When BaLaCo<sub>2</sub>O<sub>6</sub> (P4/mmm) (nonmagnetic calculation) is calculated with r²SCAN (remark: doubtful: it includes the strain energy of another functional's geometry), the energy relative to the ferromagnetically initialized state is 289.1 meV per Co atom.

We ran DFT-LDA on ScInO3 (P63/mmc) (on the lattice of ScGaO3) and found that its effective mass of electrons is 0.41 mₑ.